LAK with a full core hole on r2SCAN geometries gives an O atom (neighbours Ga at 1.82 Å (which has 4 O), Ga at 1.84 Å (4 O), Zn at 1.97 Å (3 O); 2.66 Å from the defect) at an O vacancy (charge 0; the missing O was bonded to 2 Ga and 2 Zn; nearest metals Ga at 1.2 Å, Zn at 1.8 Å, Zn at 1.9 Å, Ga at 2.6 Å and Ga at 2.9 Å) in low-density amorphous InGaZnO4 (5.53 g/cm³) (1 eV broadening, energy scale calibrated to ZnO's measured peak) (remark: such values missed their lab check; a learned potential made the glass) an oxygen K-edge photoabsorption onset (defined by σ reaching 0.25 Mb) of 532.72 eV, an E_centroid (O K-edge XAS, 528–548 eV) of 538.66 eV, a 1st peak energy in O K-XANES (of 2 peaks) of 534.4 eV and a photon energy of O K-edge absorption peak 2 of 2 of 537.4 eV. r2SCAN with a full core hole gives an O atom (neighbours Ga at 1.82 Å (which has 4 O), Ga at 1.83 Å (4 O), In at 2.11 Å (6 O)) in non-crystalline In–Ga–Zn oxide with [In]:[Ga]:[Zn] = 3:2:1 (defect-free, quenched sample 4, 1 eV broadening, energy scale calibrated to ZnO's measured peak) (remark: such values missed their lab check; a learned potential made the glass) an oxygen K-edge photoabsorption onset (defined by σ reaching 0.25 Mb) of 532.43 eV, an E_centroid (O K-edge XAS, 528–548 eV) of 539.03 eV, a 1st peak energy in O K-XANES (of 2 peaks) of 534.3 eV and a photon energy of O K-edge absorption peak 2 of 2 of 537.7 eV.